DFT results

Task: estimate the BEEF-vdW on rev-vdW-DF2 geometries result for an ordered monolayer of the thiol C12H10S (R-SH → RS* + ½ H2, R = biphenyl-4-yl) on Cu(100) (clean surface) (Γ = 4.51 molecules nm⁻², 2/cell) (remark: not checked against measurements; without the metal adatoms that real thiolates bind).
Answer: ΔE_rxn per molecule (vs uncoated surface + gas, negative if favourable) -1.51 eV

Task: estimate the BEEF-vdW on rev-vdW-DF2 geometries result for an ordered monolayer of the phosphonic acid C2H7O3P (R-PO(OH)2 → RPO3H* + H*, R = ethyl, H* on a surface anion) on anatase-type TiO2 with a clean exposed (101) plane (Γ = 5.17 molecules nm⁻², 2/cell) (remark: not checked against measurements; protons moved, so the layer isn't quite the equation's product).
Answer: ΔE_rxn per molecule (vs uncoated surface + gas, negative if favourable) -1.34 eV

Task: estimate the optB88-vdW on rev-vdW-DF2 geometries result for an ordered monolayer of the carboxylic acid C3H6O2 (R-COOH → RCOO* + H*, R = ethyl, H* on a surface anion) on bare monoclinic HfO2(-111) (2.29 molecules per nm², 1 per cell) (remark: not checked against measurements).
Answer: ΔE_rxn per molecule (vs uncoated surface + gas, negative if favourable) -2.81 eV

Q: What does r2SCAN+rVV10 on rev-vdW-DF2 geometries give for an ordered monolayer of the thiol C11H22S (R-SH → RS* + ½ H2, R = undec-10-enyl) on Mo(110) (clean surface) (Γ = 4.77 molecules nm⁻², 1/cell) (remark: not checked against measurements)?
A: The ΔE_rxn per molecule (vs uncoated surface + gas, negative if favourable) is -3.51 eV and the bare-substrate work function is 4.76 eV.